Simulation summary

crystal & space group & case & method & remark & result \\
\hline
CsPrHgSe3 & Cmcm & - & r²SCAN+rVV10 & - & single-axis rms displacement u_rms (Cs, 298 K) 0.158 Å; single-axis rms displacement u_rms (Pr, 298 K) 0.112 Å; single-axis rms displacement u_rms (Hg, 298 K) 0.144 Å; single-axis rms displacement u_rms (Se, 298 K) 0.115 Å \\
alpha-Sr2V2O7 & P-1 & at 300 K & r²SCAN & - & lattice thermal conductivity (κl) along [100] 1.1 W/(m K); κL along b 1.0 W/(m K); lattice thermal conductivity along the c axis 1.1 W/(m K) \\
K₂ReH₉ & P6̄2m & valence-band holes & HSE06 + SOC & The holes are so heavy that they may hop rather than move in bands, which the calculation assumes & thermoelectric power at 300 K and a carrier density of 1e+18 cm⁻³ 712 μV/K; thermoelectric power at 300 K and a carrier density of 1e+19 cm⁻³ 513 μV/K; thermoelectric power at 300 K and a carrier density of 1e+20 cm⁻³ 314 μV/K; thermoelectric power at 300 K and a carrier density of 1e+21 cm⁻³ 115 μV/K \\
Bi₄V₂O₁₁ & Cm & - & r²SCAN & signs depend on the cell's orientation & linear EO (Pockels) coefficient r33 -6.92 pm/V; linear EO (Pockels) coefficient r11 4.50 pm/V; linear EO (Pockels) coefficient r62 3.48 pm/V; linear EO (Pockels) coefficient r23 -2.27 pm/V; linear EO (Pockels) coefficient r51 1.49 pm/V; linear EO (Pockels) coefficient r42 -1.29 pm/V \\
RbBiF₆ & R3̄ & valence-band holes & r²SCAN + SOC & The holes are so heavy that they may hop rather than move in bands, which the calculation assumes & peak τ-scaled power factor σS²/τ at 300 K 9.8 ×10¹⁰ W/(m K² s); peak τ-scaled power factor σS²/τ at 600 K 10 ×10¹⁰ W/(m K² s); peak τ-scaled power factor σS²/τ at 900 K 9.5 ×10¹⁰ W/(m K² s) \\
Nd2Zr2O7 & Fd-3m & at 300 K & r²SCAN & - & median free path ℓ of the phonons that carry heat 25 nm; median group velocity of heat-carrying phonons 3.4 km/s; median heat-carrier lifetime 5.5 ps \\
Ca₃Ga₄O₉ & Cmm2 & electron transport & r²SCAN + SOC & - & thermoelectric power at 300 K and a carrier density of 1e+18 cm⁻³ -369 μV/K; thermoelectric power at 300 K and a carrier density of 1e+19 cm⁻³ -182 μV/K; thermoelectric power at 300 K and a carrier density of 1e+20 cm⁻³ -54 μV/K \\
Ge₂SeS₃ & Cm & - & r²SCAN+rVV10 & - & pressure dependence ∂νi/∂P of the highest-frequency vibration 4.2 cm-1/GPa; Grueneisen coefficient of the highest-lying vibrational mode 0.11; lowest Grüneisen parameter among modes from 50 cm-1 upward -0.3; elastic bulk modulus 11 GPa \\